Simulation summary

* NaKH2Te2 in Pm: DFT (PBE) calculated VBM–CBM gap 2.18 eV